Calculated properties

compound & system & functional & remark & electron-impact TICS at 10 eV [Å²] & electron-impact TICS at 12 eV [Å²] & electron-impact TICS at 15 eV [Å²] & electron-impact TICS at 20 eV [Å²] & electron-impact TICS at 30 eV [Å²] & electron-impact TICS at 50 eV [Å²] \\
\hline
gaseous SiFBr2 & name: dibromofluorosilyl radical & binary-encounter-Bethe (BEB) theory on Hartree-Fock orbitals with an ωB97M-V threshold & not checked against measurements & 0.103 & 0.358 & 1.83 & 4.44 & 7.90 & 10.5 \\
gaseous GaFI & name: fluoroiodogallium & binary-encounter-Bethe (BEB) theory on Hartree-Fock orbitals with an ωB97M-V threshold & not checked against measurements & 0.0951 & 0.747 & 2.12 & 4.13 & 6.60 & 8.35 \\
gaseous In(OAc)2 & name: bis(acetato)indium & binary-encounter-Bethe (BEB) theory on Hartree-Fock orbitals with an ωB97M-V threshold & not checked against measurements & 0.209 & 0.425 & 1.28 & 4.14 & 9.34 & 14.7 \\
gaseous AlFI & name: fluoroiodoaluminium & binary-encounter-Bethe (BEB) theory on Hartree-Fock orbitals with an ωB97M-V threshold & not checked against measurements & 0.233 & 1.01 & 2.56 & 4.69 & 7.22 & 8.74 \\
gaseous Co(acac)2 & name: bis(acetylacetonato)cobalt & binary-encounter-Bethe (BEB) theory on Hartree-Fock orbitals with an ωB97M-V threshold & not checked against measurements; its ionization threshold is unsure; Hartree-Fock's electronic state may differ from DFT's & 0.621 & 1.41 & 3.17 & 8.52 & 17.7 & 26.5 \\
gaseous SiClBr2 & name: dibromochlorosilyl radical & binary-encounter-Bethe (BEB) theory on Hartree-Fock orbitals with an ωB97M-V threshold & not checked against measurements & 0.155 & 0.459 & 2.22 & 5.75 & 10.1 & 13.1 \\
gaseous GaMe2(OEt) & name: ethoxodimethylgallium & binary-encounter-Bethe (BEB) theory on Hartree-Fock orbitals with an ωB97M-V threshold & not checked against measurements & 0.0516 & 0.417 & 1.49 & 4.92 & 9.96 & 14.4 \\
gaseous P(vinyl)3 & name: trivinylphosphine & binary-encounter-Bethe (BEB) theory on Hartree-Fock orbitals with an ωB97M-V threshold & not checked against measurements & 0.449 & 1.41 & 3.44 & 7.16 & 12.7 & 17.1 \\
gaseous ZnS & name: zinc monosulfide & binary-encounter-Bethe (BEB) theory on Hartree-Fock orbitals with an ωB97M-V threshold & not checked against measurements & 0.739 & 1.98 & 3.62 & 5.43 & 7.27 & 8.21 \\
gaseous IrF(NH2) & name: amidofluoroiridium & binary-encounter-Bethe (BEB) theory on Hartree-Fock orbitals with an ωB97M-V threshold & not checked against measurements; Hartree-Fock's electronic state may differ from DFT's; a ground state's spin is unsure & 0.0635 & 0.350 & 1.25 & 2.91 & 5.58 & 7.93 \\
gaseous AsFCl & name: chlorofluoroarsenic & binary-encounter-Bethe (BEB) theory on Hartree-Fock orbitals with an ωB97M-V threshold & not checked against measurements & 0.115 & 0.329 & 1.03 & 2.57 & 4.86 & 6.78 \\
gaseous ZnH(OSiMe3) & name: hydrido(trimethylsiloxo)zinc & binary-encounter-Bethe (BEB) theory on Hartree-Fock orbitals with an ωB97M-V threshold & not checked against measurements & 0.0671 & 0.596 & 1.96 & 5.73 & 11.0 & 15.4 \\
gaseous AsH2Me & name: methylarsine & binary-encounter-Bethe (BEB) theory on Hartree-Fock orbitals with an ωB97M-V threshold & not checked against measurements & 0.0821 & 0.511 & 1.51 & 3.41 & 5.91 & 7.62 \\
gaseous MoFCl2 & name: dichlorofluoromolybdenum & binary-encounter-Bethe (BEB) theory on Hartree-Fock orbitals with an ωB97M-V threshold & not checked against measurements; Hartree-Fock's electronic state may differ from DFT's & 0.0319 & 0.163 & 1.02 & 3.47 & 6.96 & 9.94 \\
gaseous MoCl(OH) & name: chloro(hydroxo)molybdenum & binary-encounter-Bethe (BEB) theory on Hartree-Fock orbitals with an ωB97M-V threshold & not checked against measurements; Hartree-Fock's electronic state may differ from DFT's & 0.169 & 0.494 & 1.74 & 4.02 & 6.94 & 9.25 \\
gaseous ReOCl2 & name: dichlorooxorhenium & binary-encounter-Bethe (BEB) theory on Hartree-Fock orbitals with an ωB97M-V threshold & not checked against measurements; Hartree-Fock's electronic state may differ from DFT's & 0.0506 & 0.259 & 1.07 & 3.60 & 7.28 & 10.4 \\
gaseous HfI(NMe2)3 & name: tris(dimethylamido)iodohafnium & binary-encounter-Bethe (BEB) theory on Hartree-Fock orbitals with an ωB97M-V threshold & not checked against measurements; Hartree-Fock's electronic state may differ from DFT's & 0.969 & 2.94 & 6.32 & 13.1 & 23.0 & 30.9 \\
gaseous Fe(OH)2 & name: dihydroxoiron & binary-encounter-Bethe (BEB) theory on Hartree-Fock orbitals with an ωB97M-V threshold & not checked against measurements; Hartree-Fock's electronic state may differ from DFT's & 0.0378 & 0.206 & 0.817 & 2.10 & 4.14 & 6.10 \\
gaseous MnMe(CO)4 & name: tetracarbonyl(methyl)manganese & binary-encounter-Bethe (BEB) theory on Hartree-Fock orbitals with an ωB97M-V threshold & not checked against measurements; Hartree-Fock's electronic state may differ from DFT's & 0.271 & 0.688 & 1.57 & 3.81 & 8.86 & 13.9 \\
gaseous AsFBr & name: bromofluoroarsenic & binary-encounter-Bethe (BEB) theory on Hartree-Fock orbitals with an ωB97M-V threshold & not checked against measurements & 0.138 & 0.404 & 1.56 & 3.38 & 5.86 & 7.76 \\
gaseous Ir(allyl)(CO)2 & name: (allyl)dicarbonyliridium & binary-encounter-Bethe (BEB) theory on Hartree-Fock orbitals with an ωB97M-V threshold & not checked against measurements; Hartree-Fock's electronic state may differ from DFT's & 0.336 & 1.31 & 3.01 & 6.29 & 11.9 & 16.8 \\
gaseous SiCl3(Me-amd) & name: trichloro(N,N'-dimethylacetamidinato)silane & binary-encounter-Bethe (BEB) theory on Hartree-Fock orbitals with an ωB97M-V threshold & not checked against measurements & 0.153 & 0.628 & 3.01 & 8.35 & 16.5 & 23.5 \\
gaseous TiF2(NMe2)2 & name: bis(dimethylamido)difluorotitanium & binary-encounter-Bethe (BEB) theory on Hartree-Fock orbitals with an ωB97M-V threshold & not checked against measurements; Hartree-Fock's electronic state may differ from DFT's & 0.250 & 0.770 & 1.77 & 5.18 & 11.4 & 17.2 \\
gaseous CH2F & name: fluoromethyl radical & binary-encounter-Bethe (BEB) theory on Hartree-Fock orbitals with an ωB97M-V threshold & not checked against measurements & 0.0339 & 0.158 & 0.325 & 0.761 & 1.84 & 2.96 \\
gaseous VH3 & name: vanadium trihydride & binary-encounter-Bethe (BEB) theory on Hartree-Fock orbitals with an ωB97M-V threshold & not checked against measurements; its ionization threshold is unsure; Hartree-Fock's electronic state may differ from DFT's & 0.0800 & 0.481 & 1.47 & 2.95 & 4.56 & 5.48 \\
gaseous Ir(CO)2 & name: dicarbonyliridium & binary-encounter-Bethe (BEB) theory on Hartree-Fock orbitals with an ωB97M-V threshold & not checked against measurements; Hartree-Fock's electronic state may differ from DFT's & 0.221 & 0.908 & 2.17 & 4.08 & 7.37 & 10.2 \\
gaseous WClBr2 & name: dibromochlorotungsten & binary-encounter-Bethe (BEB) theory on Hartree-Fock orbitals with an ωB97M-V threshold & not checked against measurements; Hartree-Fock's electronic state may differ from DFT's & 0.159 & 0.495 & 2.47 & 6.48 & 11.2 & 14.6 \\
gaseous AuCl(NH3) & name: amminechlorogold & binary-encounter-Bethe (BEB) theory on Hartree-Fock orbitals with an ωB97M-V threshold & not checked against measurements; Hartree-Fock's electronic state may differ from DFT's & 0.394 & 1.35 & 3.14 & 5.89 & 9.65 & 12.6 \\
gaseous TiF4(PMe3) & name: tetrafluoro(trimethylphosphine)titanium & binary-encounter-Bethe (BEB) theory on Hartree-Fock orbitals with an ωB97M-V threshold & not checked against measurements; Hartree-Fock's electronic state may differ from DFT's & 0.0369 & 0.329 & 0.903 & 3.55 & 9.26 & 14.8 \\
gaseous Mo(NtBu)2H2 & name: bis(tert-butylimido)dihydridomolybdenum & binary-encounter-Bethe (BEB) theory on Hartree-Fock orbitals with an ωB97M-V threshold & not checked against measurements; Hartree-Fock's electronic state may differ from DFT's & 0.183 & 0.820 & 3.15 & 9.65 & 19.3 & 27.5 \\
gaseous IrClBr2 & name: dibromochloroiridium & binary-encounter-Bethe (BEB) theory on Hartree-Fock orbitals with an ωB97M-V threshold & not checked against measurements; Hartree-Fock's electronic state may differ from DFT's & 0.0334 & 0.358 & 2.18 & 5.90 & 10.7 & 14.4 \\
gaseous PdI2 & name: palladium diiodide & binary-encounter-Bethe (BEB) theory on Hartree-Fock orbitals with an ωB97M-V threshold & not checked against measurements; Hartree-Fock's electronic state may differ from DFT's & 0.355 & 1.81 & 4.33 & 7.98 & 12.2 & 14.9 \\